Relaxed structures from a DFT study of interstitial C near the interface of Al2O3 on 4H-SiC(0001)

They can include metastable forms and reference structures, such as a clean host or a free molecule. Learned potentials proposed many of the starting structures, and made any amorphous part.

A periodic cell (Al50C76H4O81Si75), relaxed in r2SCAN:
286
Lattice="11.0974 0 0 -0.4268 11.0892 0 0.2194 0.2714 24.2736" pbc="T T T"
C 8.207 0.725 0.127
C 2.326 2.259 0.182
C 10.352 3.028 0.188
C 7.336 3.683 0.234
C 4.325 4.432 0.198
C 0.443 8.133 0.22
C 0.085 0.004 0.282
C 5.213 1.437 0.277
C 6.509 6.613 0.256
C 3.442 7.428 0.312
C 8.679 8.852 0.302
C 5.608 9.548 0.284
C 2.621 10.269 0.259
C 1.316 5.17 0.394
C 9.475 5.915 0.443
Si 6.511 0.195 0.823
Si 3.498 0.906 0.829
Si 0.53 1.784 0.76
Si 8.635 2.459 0.785
Si 5.619 3.205 0.827
Si 4.764 6.151 0.805
Si 2.675 3.968 0.949
Si 7.744 5.39 0.919
Si 1.721 6.943 0.897
Si 6.911 8.34 0.86
Si 0.933 9.821 0.901
Si 9.027 10.619 0.878
Si 9.926 7.637 1.009
Si 3.918 9.124 0.975
Si 10.728 4.676 1.06
C 6.486 0.244 2.74
C 3.487 0.984 2.743
C 0.528 1.746 2.707
C 8.622 2.465 2.723
C 5.615 3.208 2.742
C 4.753 6.175 2.739
C 2.634 3.955 2.813
C 7.744 5.415 2.808
C 1.758 6.908 2.803
C 6.922 8.377 2.769
C 3.913 9.125 2.839
C 0.915 9.856 2.797
C 9.035 10.609 2.772
C 10.73 4.681 2.89
C 9.891 7.646 2.865
Si 1.781 0.5 3.381
Si 9.901 1.251 3.369
Si 6.908 1.974 3.362
Si 3.92 2.708 3.393
Si 0.931 3.446 3.433
Si 9.009 4.177 3.436
Si 6.027 4.936 3.395
Si 3.059 5.693 3.412
Si 8.174 7.146 3.436
Si 5.201 7.889 3.406
Si 2.197 8.634 3.437
Si 10.311 9.384 3.435
Si 7.328 10.11 3.398
Si 4.347 10.857 3.403
Si 0.071 6.42 3.476
C 1.77 0.512 5.292
C 9.887 1.258 5.286
C 6.894 1.987 5.279
C 3.909 2.725 5.298
C 0.921 3.46 5.323
C 9.015 4.2 5.327
C 6.029 4.949 5.3
C 3.051 5.692 5.316
C 8.168 7.163 5.33
C 5.189 7.901 5.311
C 2.194 8.641 5.332
C 10.304 9.391 5.326
C 7.318 10.119 5.302
C 4.332 10.867 5.303
C 0.064 6.425 5.355
Si 6.464 0.265 5.918
Si 3.475 1.006 5.919
Si 0.492 1.738 5.928
Si 8.592 2.477 5.925
Si 5.617 3.223 5.914
Si 2.629 3.962 5.928
Si 10.729 4.694 5.947
Si 7.736 5.44 5.938
Si 4.758 6.183 5.938
Si 9.875 7.666 5.95
Si 6.888 8.399 5.944
Si 3.907 9.14 5.935
Si 0.916 9.879 5.937
Si 9.022 10.625 5.926
Si 1.772 6.919 5.957
C 6.45 0.27 7.813
C 3.466 1.017 7.813
C 0.484 1.747 7.823
C 8.578 2.487 7.823
C 5.613 3.24 7.811
C 2.618 3.973 7.825
C 10.722 4.705 7.837
C 7.742 5.457 7.827
C 4.753 6.196 7.834
C 1.766 6.924 7.849
C 9.871 7.679 7.833
C 6.878 8.41 7.839
C 3.895 9.152 7.838
C 0.912 9.882 7.832
C 9.012 10.634 7.82
Si 8.144 0.762 8.448
Si 5.177 1.514 8.427
Si 2.192 2.249 8.446
Si 10.287 2.975 8.442
Si 4.327 4.469 8.443
Si 10.725 11.11 8.448
Si 7.315 3.747 8.459
Si 1.332 5.198 8.465
Si 9.446 5.958 8.464
Si 6.464 6.681 8.475
Si 3.472 7.428 8.47
Si 0.479 8.157 8.47
Si 8.584 8.909 8.461
Si 5.6 9.642 8.479
Si 2.612 10.39 8.463
C 5.168 1.538 10.302
C 10.266 2.973 10.33
C 4.317 4.474 10.342
C 9.458 5.984 10.348
C 8.572 8.926 10.346
C 10.72 11.108 10.343
C 8.117 0.766 10.351
C 2.186 2.266 10.363
C 7.317 3.777 10.385
C 1.32 5.196 10.378
C 6.465 6.684 10.373
C 3.457 7.435 10.377
C 0.481 8.158 10.379
C 5.582 9.648 10.399
C 2.603 10.413 10.375
Si 0.466 1.755 10.912
Si 8.55 2.486 10.908
Si 5.609 3.255 10.919
Si 2.611 3.991 10.944
Si 8.991 10.646 10.939
Si 6.401 0.297 10.994
Si 3.479 1.059 10.963
Si 10.688 4.707 10.97
Si 7.785 5.518 11.049
Si 4.756 6.201 10.961
Si 1.751 6.912 10.974
Si 9.853 7.712 10.992
Si 6.87 8.411 11.017
Si 3.871 9.163 10.986
Si 0.9 9.883 10.975
H 0.472 1.735 12.401
H 4.708 6.165 12.456
O 6.179 0.411 12.633
O 3.606 1.169 12.64
O 8.428 2.426 12.579
O 5.58 3.208 12.593
O 2.72 4.025 12.627
O 10.578 4.612 12.564
O 1.838 6.883 12.648
O 6.904 8.276 12.617
O 3.731 9.284 12.643
O 0.866 9.724 12.639
O 9.068 10.747 12.581
O 8.028 5.654 12.698
O 9.736 7.899 12.651
Al 4.242 10.882 13.502
Al 3.983 2.968 13.551
Al 9.222 4.224 13.645
Al 8.105 7.473 13.606
Al 6.843 2.343 13.739
Al 2.02 8.558 13.694
Al 10.161 9.454 13.733
Al 9.503 1.102 13.763
Al 2.56 5.559 13.876
O 10.19 2.706 14.283
O 10.47 11.201 14.442
O 7.914 1.063 14.64
O 5.061 1.987 14.643
O 7.635 3.799 14.575
O 2.689 10.242 14.605
O 3.898 4.533 14.655
O 2.89 7.219 14.729
O 8.701 8.925 14.661
O 2.005 1.84 14.835
O 0.451 8.702 14.803
Al 1.116 11.181 14.803
Al 0.682 2.997 14.874
O 1.208 4.738 14.917
O 9.619 5.389 15.03
O 5.161 10.481 15.114
O 7.473 6.907 15.247
Al 7.693 5.204 15.675
Al 7.036 0.18 15.839
Al 0.026 5.729 15.843
Al 3.847 9.752 16.1
Al 4.646 1.593 16.314
Al 8.089 8.441 16.272
Al 4.326 4.576 16.364
Al 2.95 7.337 16.481
O 0.623 10.7 16.543
O 6.08 4.448 16.632
O 0.285 2.611 16.695
O 1.057 6.956 16.742
Al 0.411 8.729 16.654
O 6.304 1.528 16.898
O 3.702 2.97 16.923
O 4.578 8.161 16.862
O 2.343 9.01 16.895
O 7.33 10.089 16.926
O 3.457 11.268 16.997
O 9.707 8.492 17.14
O 3.212 5.722 17.22
O 8.5 4.974 17.303
Al 0.132 0.886 17.372
Al 2.056 2.741 17.474
Al 6.956 3.106 17.53
O 11.055 5.026 17.5
O 8.613 2.501 17.73
Al 9.883 3.728 17.69
O 7.217 7.519 17.78
Al 1.98 10.653 17.868
O 1.678 1.23 18.24
Al 1.537 5.698 18.188
O 10.046 0.265 18.436
Al 8.423 6.381 18.404
Al 5.529 7.867 18.364
O 0.555 9.093 18.631
O 1.898 3.962 18.73
Al 7.155 10.351 18.72
Al 9.908 8.842 18.985
O 5.591 9.589 19.047
O 6.339 3.427 19.206
Al 9.18 1.535 19.309
O 10.409 2.908 19.277
O 9.747 7.076 19.355
O 2.568 10.285 19.447
O 7.481 0.901 19.475
O 5.389 6.413 19.569
O 8.265 9.338 19.612
O 1.597 6.665 19.698
O 8.062 5.405 19.818
Al 1.87 8.579 19.839
Al 0.874 3.239 19.936
Al 6.381 5.016 20.047
O 3.66 8.257 19.97
Al 4.211 10.193 20.045
O 4.831 0.985 20.311
Al 6.247 2.024 20.315
O 1.962 2.002 20.682
Al 9.373 6.202 20.931
Al 4.362 7.064 20.997
O 10.226 9.445 21.011
O 9.586 1.042 21.136
C 1.655 0.811 21.165
O 0.651 4.37 21.177
O 4.752 3.271 21.349
Al 1.471 5.985 21.447
Al 8.45 9.105 21.433
Al 3.726 1.863 21.491
Al 10.541 11.117 21.494
O 3.342 5.714 21.608
O 1.541 8.867 21.623
O 8.22 7.342 21.668
O 2.647 0.377 21.834
O 7.32 2.323 21.777
O 10.92 6.813 21.766
O 4.287 10.108 21.827
O 6.485 5.131 21.87
O 5.699 7.853 21.893
O 9.247 4.663 22.032
O 7.183 10.308 21.96
Al 8.262 0.878 22.391
Al -0.023 8.455 22.532
Al 7.677 3.93 22.557
Al 4.025 4.33 22.595
Al 6.854 6.751 22.598
Al 5.698 9.508 22.637
Al 10.854 4.278 22.749
Al 2.78 9.646 22.717
O 2.954 2.795 23.003
O 9.301 9.059 23.146
O -0.129 11.236 23.129
O 1.252 5.271 23.233
O 3.467 8.015 23.166
H 5.471 1.709 23.451
H 9.726 6.261 23.63

A periodic cell (Al50C76H4O81Si75, charge -1, net moment 1 μB), relaxed in r2SCAN:
286
Lattice="11.0974 0 0 -0.4268 11.0892 0 0.2194 0.2714 24.2736" pbc="T T T"
C 8.206 0.735 0.141
C 2.327 2.291 0.171
C 10.359 3.064 0.183
C 7.339 3.699 0.237
C 4.337 4.448 0.202
C 6.511 6.64 0.23
C 0.481 8.165 0.167
C 5.223 1.459 0.287
C 8.708 8.886 0.261
C 5.602 9.568 0.277
C 2.645 10.283 0.264
C 0.104 0.058 0.442
C 1.324 5.207 0.396
C 9.483 5.943 0.43
C 3.481 7.449 0.382
Si 0.54 1.825 0.741
Si 6.507 0.212 0.825
Si 3.505 0.929 0.813
Si 8.643 2.48 0.779
Si 5.626 3.222 0.835
Si 4.783 6.159 0.827
Si 6.919 8.37 0.825
Si 2.683 3.994 0.937
Si 7.75 5.413 0.901
Si 1.741 6.968 0.903
Si 0.949 9.861 0.872
Si 9.046 10.647 0.854
Si 9.949 7.667 0.968
Si 3.929 9.158 1.009
Si 10.736 4.703 1.054
C 6.488 0.266 2.745
C 3.491 1.012 2.74
C 0.535 1.782 2.714
C 8.628 2.488 2.721
C 6.934 8.402 2.748
C 5.623 3.231 2.751
C 2.64 3.985 2.809
C 7.75 5.44 2.796
C 4.77 6.193 2.754
C 1.769 6.94 2.805
C 9.905 7.676 2.836
C 0.925 9.878 2.791
C 9.039 10.632 2.767
C 10.736 4.711 2.886
C 3.925 9.157 2.865
Si 1.786 0.528 3.373
Si 9.908 1.276 3.363
Si 6.914 1.996 3.362
Si 3.923 2.734 3.391
Si 0.938 3.478 3.431
Si 9.015 4.203 3.428
Si 6.038 4.957 3.401
Si 3.068 5.718 3.412
Si 8.185 7.172 3.417
Si 5.214 7.914 3.406
Si 2.207 8.663 3.441
Si 10.319 9.411 3.421
Si 7.333 10.133 3.391
Si 4.351 10.889 3.411
Si 0.078 6.449 3.466
C 1.772 0.537 5.288
C 9.888 1.283 5.283
C 6.896 2.011 5.281
C 3.909 2.752 5.299
C 0.924 3.489 5.322
C 9.017 4.225 5.322
C 6.033 4.972 5.305
C 3.055 5.718 5.316
C 0.067 6.453 5.348
C 8.173 7.189 5.318
C 5.196 7.925 5.313
C 2.198 8.667 5.336
C 10.307 9.415 5.317
C 7.32 10.143 5.298
C 4.334 10.896 5.311
Si 6.467 0.289 5.92
Si 3.475 1.032 5.921
Si 0.494 1.764 5.923
Si 8.593 2.502 5.923
Si 5.618 3.247 5.916
Si 2.631 3.988 5.929
Si 10.73 4.722 5.941
Si 7.739 5.465 5.935
Si 4.761 6.208 5.94
Si 9.877 7.692 5.942
Si 6.893 8.424 5.942
Si 3.912 9.166 5.937
Si 0.917 9.905 5.934
Si 9.025 10.649 5.92
Si 1.775 6.945 5.957
C 6.449 0.294 7.814
C 3.463 1.04 7.813
C 0.481 1.771 7.817
C 8.575 2.514 7.822
C 5.608 3.264 7.813
C 2.616 3.998 7.824
C 10.72 4.732 7.831
C 7.737 5.481 7.824
C 4.75 6.22 7.837
C 1.766 6.948 7.849
C 9.869 7.703 7.825
C 6.878 8.436 7.839
C 3.897 9.175 7.842
C 0.91 9.905 7.828
C 9.013 10.657 7.815
Si 8.144 0.786 8.447
Si 5.174 1.538 8.43
Si 2.188 2.274 8.443
Si 10.286 3.001 8.437
Si 10.725 11.133 8.446
Si 7.307 3.771 8.464
Si 4.324 4.493 8.45
Si 1.328 5.223 8.465
Si 9.441 5.984 8.459
Si 6.46 6.707 8.475
Si 3.47 7.454 8.48
Si 0.477 8.179 8.468
Si 8.584 8.934 8.46
Si 5.599 9.668 8.487
Si 2.61 10.411 8.463
C 8.117 0.788 10.347
C 5.159 1.56 10.304
C 10.263 2.998 10.321
C 9.443 6.009 10.336
C 8.57 8.949 10.343
C 10.72 11.127 10.339
C 2.179 2.29 10.353
C 7.3 3.798 10.391
C 4.307 4.499 10.35
C 1.31 5.22 10.374
C 6.455 6.713 10.367
C 3.452 7.464 10.392
C 0.475 8.175 10.371
C 5.58 9.679 10.413
C 2.597 10.43 10.371
Si 0.461 1.776 10.912
Si 8.549 2.51 10.896
Si 5.586 3.274 10.949
Si 2.597 4.013 10.949
Si 8.994 10.666 10.94
Si 6.4 0.331 10.998
Si 3.464 1.075 10.952
Si 10.673 4.735 10.963
Si 7.77 5.545 11.046
Si 4.751 6.226 10.971
Si 1.743 6.932 10.984
Si 9.849 7.731 10.991
Si 6.869 8.436 11.021
Si 3.868 9.196 11.012
Si 0.898 9.895 10.976
H 0.472 1.75 12.394
O 10.535 4.668 12.548
H 4.721 6.187 12.464
O 6.193 0.49 12.644
O 3.566 1.178 12.622
O 8.431 2.44 12.556
O 5.526 3.19 12.621
O 2.687 4.037 12.626
O 9.739 7.91 12.649
O 6.91 8.305 12.618
O 0.878 9.71 12.632
O 9.082 10.758 12.579
O 7.985 5.692 12.687
O 1.816 6.891 12.655
O 3.733 9.342 12.667
Al 3.875 2.901 13.587
Al 9.221 4.184 13.64
Al 8.096 7.465 13.605
Al 4.243 10.978 13.569
Al 6.85 2.283 13.675
Al 2.031 8.571 13.701
Al 10.173 9.454 13.745
Al 9.555 1.102 13.773
Al 2.487 5.516 13.909
O 10.235 2.713 14.215
O 10.493 11.175 14.447
O 7.605 3.756 14.525
O 7.953 1.04 14.611
O 4.955 1.842 14.629
O 3.798 4.436 14.702
O 2.883 7.199 14.726
O 8.708 8.904 14.668
O 2.712 10.279 14.655
O 1.985 1.854 14.832
O 0.476 8.742 14.825
O 1.121 4.735 14.941
Al 1.117 11.206 14.874
O 9.519 5.403 14.997
Al 0.643 2.965 15.062
O 5.228 10.447 15.125
O 7.428 6.907 15.243
Al 7.608 5.173 15.617
Al 7.102 0.178 15.842
Al 11.019 5.735 15.816
Al 3.908 9.713 16.097
Al 8.075 8.406 16.274
Al 4.732 1.563 16.358
Al 4.299 4.558 16.382
Al 2.941 7.305 16.481
O 6.048 4.479 16.556
O 0.632 10.743 16.641
O 11.024 2.51 16.69
O 1.036 6.932 16.701
Al 0.422 8.724 16.674
O 6.413 1.569 16.839
O 4.591 8.125 16.832
O 2.358 9.001 16.911
O 7.388 10.098 16.962
O 3.962 2.95 17.141
O 9.704 8.453 17.113
O 3.599 11.208 17.072
O 3.2 5.704 17.219
O 8.333 4.777 17.28
Al 0.315 1.032 17.531
Al 7.031 3.195 17.527
O 10.818 5.116 17.466
Al 9.955 3.598 17.735
O 7.219 7.473 17.797
O 8.611 2.431 17.904
Al 2.073 10.654 17.86
Al 1.401 5.641 18.102
O 1.905 1.269 18.247
Al 2.839 2.739 18.432
Al 8.371 6.222 18.358
Al 5.484 7.818 18.368
O 1.609 3.951 18.508
O 0.526 8.954 18.625
O 10.411 0.359 18.846
Al 7.127 10.325 18.75
Al 9.893 8.642 18.938
O 5.588 9.55 19.047
O 6.287 3.378 19.206
O 9.686 6.944 19.313
Al 9.138 1.619 19.444
O 10.44 2.917 19.405
O 7.487 0.844 19.526
O 5.406 6.308 19.514
O 2.493 10.199 19.494
O 1.576 6.576 19.621
O 8.338 9.372 19.595
O 8.045 5.304 19.818
O 3.713 8.146 19.771
Al 1.897 8.417 19.754
Al 4.184 10.18 20.011
Al 1.008 3.142 20.054
Al 6.373 4.939 20.063
O 4.847 0.927 20.229
O 2.833 2.843 20.164
Al 6.244 1.998 20.377
Al 10.456 11.082 20.575
O 1.001 1.293 20.936
Al 9.322 6.139 20.92
Al 4.376 6.979 20.878
O 10.32 9.364 20.942
O 9.528 0.874 21.2
O 0.702 4.369 21.208
Al 3.685 1.887 21.342
Al 1.479 6.039 21.424
Al 8.464 9.127 21.442
C 2.056 0.743 21.557
O 4.992 3.085 21.575
O 3.393 5.675 21.594
O 1.68 8.363 21.59
O 10.836 6.747 21.737
O 8.216 7.357 21.653
O 7.431 2.29 21.763
O 5.669 7.821 21.787
O 4.136 10.071 21.783
O 6.49 5.126 21.872
O 9.233 4.642 22.045
O 7.105 10.233 21.98
O 1.324 10.754 22.114
Al 8.246 0.79 22.425
Al -0.009 8.395 22.437
Al 7.676 3.9 22.561
Al 4.077 4.273 22.587
Al 6.829 6.763 22.56
Al 5.551 9.435 22.633
Al 10.873 4.322 22.729
Al 2.693 9.521 22.744
O 2.888 2.844 22.984
O 9.367 9.162 23.098
O 1.239 5.365 23.243
O 3.673 8.091 23.251
H 5.466 1.749 23.464
H 9.73 6.266 23.615

A periodic cell (Al50C76H4O81Si75, charge -1, net moment 1 μB), relaxed in r2SCAN:
286
Lattice="11.0974 0 0 -0.4268 11.0892 0 0.2194 0.2714 24.2736" pbc="T T T"
C 4.272 4.395 0.146
C 8.164 0.711 0.229
C 2.216 2.265 0.246
C 6.5 6.61 0.201
C 5.179 1.43 0.307
C 10.295 3.029 0.259
C 7.292 3.669 0.258
C 1.255 5.175 0.267
C 3.471 7.462 0.291
C 0.445 8.178 0.272
C 8.677 8.867 0.334
C 5.598 9.542 0.313
C 2.628 10.274 0.337
C 9.449 5.942 0.445
C 0.074 0.035 0.471
Si 4.75 6.131 0.75
Si 3.458 0.922 0.84
Si 0.461 1.807 0.849
Si 8.592 2.461 0.834
Si 5.576 3.197 0.829
Si 1.722 6.952 0.818
Si 6.465 0.185 0.868
Si 2.618 3.98 0.91
Si 7.724 5.391 0.903
Si 6.898 8.336 0.854
Si 0.94 9.85 0.922
Si 9.011 10.624 0.918
Si 10.688 4.689 1.024
Si 9.914 7.646 1.018
Si 3.912 9.131 1.017
C 4.738 6.171 2.713
C 6.448 0.247 2.778
C 3.45 1.004 2.764
C 0.485 1.758 2.779
C 8.584 2.471 2.763
C 5.58 3.215 2.751
C 2.595 3.976 2.791
C 7.722 5.421 2.802
C 1.751 6.91 2.755
C 6.907 8.374 2.772
C 0.894 9.872 2.829
C 9.009 10.617 2.816
C 10.712 4.701 2.872
C 9.877 7.658 2.875
C 3.899 9.132 2.874
Si 1.754 0.514 3.411
Si 9.861 1.26 3.412
Si 6.869 1.983 3.383
Si 3.883 2.726 3.392
Si 0.902 3.471 3.441
Si 8.989 4.19 3.435
Si 6.004 4.94 3.389
Si 3.042 5.701 3.39
Si 8.158 7.147 3.437
Si 5.184 7.885 3.403
Si 2.18 8.635 3.432
Si 7.296 10.11 3.415
Si 4.312 10.87 3.425
Si 0.061 6.429 3.458
Si 10.29 9.393 3.453
C 1.743 0.522 5.316
C 9.855 1.268 5.318
C 6.862 1.997 5.299
C 3.877 2.74 5.303
C 0.896 3.476 5.332
C 8.994 4.212 5.331
C 6.005 4.956 5.3
C 3.03 5.701 5.305
C 0.048 6.435 5.346
C 8.147 7.168 5.334
C 5.168 7.901 5.313
C 2.169 8.643 5.331
C 10.279 9.4 5.341
C 7.289 10.124 5.317
C 4.301 10.877 5.323
Si 6.435 0.273 5.931
Si 3.447 1.02 5.933
Si 0.466 1.753 5.942
Si 8.561 2.491 5.94
Si 5.586 3.234 5.923
Si 2.604 3.976 5.933
Si 10.706 4.708 5.949
Si 7.711 5.446 5.94
Si 4.735 6.187 5.938
Si 9.855 7.672 5.948
Si 6.864 8.401 5.948
Si 3.883 9.143 5.933
Si 0.892 9.885 5.943
Si 8.994 10.631 5.939
Si 1.751 6.924 5.954
C 6.423 0.279 7.824
C 3.442 1.028 7.824
C 0.458 1.761 7.834
C 8.547 2.502 7.839
C 5.582 3.249 7.822
C 2.594 3.983 7.832
C 10.697 4.716 7.84
C 7.711 5.462 7.831
C 4.727 6.199 7.837
C 1.743 6.929 7.847
C 9.848 7.686 7.831
C 6.853 8.416 7.842
C 3.873 9.155 7.837
C 0.889 9.888 7.834
C 8.986 10.643 7.827
Si 5.151 1.525 8.443
Si 10.702 11.119 8.448
Si 8.118 0.772 8.458
Si 2.168 2.26 8.458
Si 10.259 2.987 8.452
Si 7.278 3.757 8.479
Si 4.302 4.475 8.461
Si 1.308 5.206 8.471
Si 9.416 5.967 8.459
Si 6.436 6.688 8.477
Si 3.448 7.432 8.469
Si 0.458 8.162 8.467
Si 8.56 8.917 8.46
Si 5.575 9.649 8.482
Si 2.592 10.395 8.46
C 5.142 1.544 10.318
C 10.236 2.985 10.341
C 9.424 5.995 10.334
C 8.55 8.937 10.34
C 10.698 11.116 10.336
C 8.091 0.775 10.358
C 2.166 2.273 10.373
C 7.271 3.787 10.409
C 4.29 4.48 10.363
C 1.295 5.203 10.382
C 6.437 6.696 10.373
C 3.435 7.438 10.372
C 0.462 8.163 10.373
C 5.558 9.657 10.4
C 2.584 10.412 10.364
Si 0.442 1.762 10.915
Si 8.515 2.498 10.917
Si 8.971 10.657 10.937
Si 6.375 0.304 11.005
Si 3.454 1.05 10.965
Si 5.56 3.254 10.984
Si 2.586 3.999 10.969
Si 10.657 4.727 10.964
Si 4.732 6.209 10.97
Si 1.732 6.917 10.978
Si 9.833 7.719 10.973
Si 6.849 8.423 11.012
Si 3.85 9.163 10.982
Si 0.882 9.892 10.959
Si 7.754 5.532 11.051
H 0.46 1.726 12.394
O 10.526 4.687 12.55
H 4.69 6.182 12.466
O 6.158 0.409 12.645
O 3.564 1.109 12.638
O 8.37 2.438 12.578
O 2.688 4.032 12.647
O 1.845 6.893 12.648
O 9.732 7.91 12.625
O 6.89 8.306 12.611
O 3.719 9.262 12.641
O 0.872 9.751 12.62
O 9.061 10.763 12.577
O 5.486 3.158 12.654
O 7.991 5.69 12.696
Al 4.25 10.869 13.541
Al 9.202 4.222 13.636
Al 8.103 7.499 13.58
Al 6.8 2.346 13.738
Al 3.758 2.824 13.678
Al 2.068 8.541 13.665
Al 10.197 9.472 13.69
Al 9.5 1.115 13.767
Al 2.541 5.526 13.908
O 10.214 2.727 14.161
O 10.517 11.225 14.4
O 7.892 1.071 14.637
O 7.588 3.815 14.562
O 8.736 8.94 14.621
O 2.722 10.25 14.592
Al 1.61 0.165 14.707
O 2.05 1.938 14.66
O 4.934 1.898 14.728
O 2.927 7.185 14.738
O 0.483 8.652 14.717
O 3.757 4.401 14.786
Al 0.665 3.038 14.916
O 1.14 4.793 14.868
O 9.577 5.381 15.032
O 5.206 10.409 15.121
O 7.463 6.951 15.227
Al 7.633 5.238 15.642
Al 0.005 5.793 15.801
Al 7.035 0.184 15.861
Al 3.879 9.728 16.114
Al 8.142 8.461 16.227
Al 4.596 1.588 16.443
O 0.731 10.726 16.441
Al 4.21 4.504 16.486
Al 2.975 7.301 16.502
Al 0.504 8.776 16.512
O 11.127 2.616 16.553
O 5.991 4.472 16.615
O 1.051 6.991 16.717
O 6.275 1.504 16.927
O 4.619 8.121 16.889
O 2.375 8.979 16.871
O 7.404 10.087 16.916
O 9.817 8.538 17.02
O 3.474 11.211 17.029
Al 0.266 0.989 17.207
O 8.529 2.511 17.326
O 3.813 2.935 17.349
O 8.409 4.971 17.264
O 3.149 5.705 17.29
Al 6.893 3.147 17.444
Al 9.86 3.726 17.397
O 10.96 5.105 17.448
O 7.376 7.551 17.786
Al 1.967 10.627 17.907
O 10.086 0.307 18.135
O 1.698 1.214 18.197
Al 1.438 5.748 18.207
Al 5.647 7.803 18.33
Al 8.565 6.354 18.379
Al 2.599 2.624 18.646
Al 9.136 1.603 18.717
O 0.64 9.265 18.672
Al 7.381 10.263 18.732
Al 10.032 8.815 18.784
O 1.67 4.077 18.902
O 10.141 2.99 19.094
O 5.843 9.47 19.065
O 6.499 3.384 19.224
O 9.872 7.133 19.272
O 7.74 0.851 19.433
O 2.746 10.297 19.435
O 5.488 6.305 19.469
O 1.663 6.85 19.644
O 8.622 9.444 19.699
O 8.24 5.427 19.817
O 3.81 8.229 19.921
Al 2 8.665 19.875
O 5.158 0.859 20.004
Al 0.363 3.603 20.019
Al 6.583 5.004 20.005
Al 4.413 10.068 19.962
Al 6.514 1.933 20.287
O 2.582 2.236 20.369
O 0.053 5.127 20.726
Al 9.602 6.208 20.926
Al 4.421 6.919 20.882
Al 3.978 1.488 21.152
Al 1.346 6.204 21.385
O 10.5 10.016 21.387
Al 8.576 9.155 21.529
O 0.325 2.83 21.588
O 4.865 2.944 21.594
O 3.313 5.648 21.553
O 8.333 7.373 21.636
C 10.55 11.3 21.618
O 9.826 0.765 21.702
O 1.73 8.914 21.68
O 4.447 10.167 21.738
Al 1.544 1.597 21.832
O 7.499 2.204 21.788
O 6.549 5.061 21.802
O 10.939 7.217 21.773
O 5.746 7.714 21.79
O 7.18 10.194 22.012
O 2.863 0.469 22.07
O 9.203 4.687 22.171
Al 3.901 4.138 22.534
Al 6.962 6.695 22.516
Al 8.241 0.721 22.558
Al 7.685 3.861 22.582
Al 0.145 8.691 22.634
Al 10.803 4.07 22.697
Al 5.619 9.3 22.682
Al 2.909 9.905 22.681
O 2.542 2.839 23.034
O 1.103 5.27 23.073
O 3.763 8.255 23.191
O 9.372 9.165 23.198
H 5.416 1.707 23.484
H 9.731 6.285 23.634
